ωB97M-V//r2SCAN+rVV10 predicts that AlMe3 adsorbed on fluorinated monoclinic HfO2(-111), with 18.3 F per nm² (coverage 0.76 per nm², reacted: split into AlCH3 (on F) and C2H6 (unbound), 2 Al-C bonds opened and 1 C-C bond formed) (remark: not checked against measurements; counts from the monomer, though the vapour can be largely dimers; the surface is metastable, as it has a lower form; other products may be lower) has an energy change on reactive adsorption of the gas-phase molecule (negative if exothermic) of -1.08 eV. r2SCAN+rVV10 predicts that N₂O on alpha-cristobalite SiO₂(101) bearing 4.9 surface Si-CH₃ groups per nm² (coverage 0.61 per nm², reacted: CH3N2O (with CH3 from the surface, on Si)) (remark: not checked against measurements; other products may be lower) has an energy change on reactive adsorption of the gas-phase molecule (negative if exothermic) of -0.54 eV.